First-principles data

MACE-MPA-0 (machine-learned potential) gives In<sub>3</sub>Au<sub>2</sub>Sb<sub>5</sub> [C2/m, #12] a volume of 27.0 Å³ per atom.